DFT results

tetragonal BrCsO4 (I41/amd, #141), V_Br⁰, 24-site supercell
functional: DFT-PBEsol
remark: doubtful: the cell isn't fully relaxed
cell spin magnetic moment: 3 μ_B
largest local spin magnetic moment μ_spin: 0.494 μ_B

triclinic H4MgNa2O10Se2 (P-1, #2), Ca_Na, 1-in-4 replacement
functional: DFT (LDA)
cell spin magnetic moment: 1 μ_B
largest local spin magnetic moment μ_spin: 0.372 μ_B

trigonal H6K2Si, V_K⁰, 54-site supercell
functional: DFT (LDA)
remark: doubtful
cell spin magnetic moment: 0.333 μ_B
largest local spin magnetic moment μ_spin: 0.012 μ_B

hexagonal BeCrLa3S7 (P63, #173), V_S⁰ (site 3 of 3), 24-site supercell
functional: DFT-PBEsol
remark: not the ground state; doubtful: the moment doesn't fit the electron count, so bands are partly filled on this k-mesh
cell spin magnetic moment: 7.5 μ_B
largest local spin magnetic moment μ_spin: 3.141 μ_B